Calculated properties

Formula & Space group & System & Functional & Result \\
\hline
CrRu$_5$(010) slab & No. 8 & 5.3 Å thick layer & r2SCAN meta-GGA & electronic DOS in a window of about ±0.2 eV centered on the Fermi energy 1.287 states/eV per atom \\
Rb3NbSe3Te & R3m & neutral Te-on-Se antisite, 32-atom cell, from the pure elements & DFT (PBEsol) & formation energy 0.68 eV \\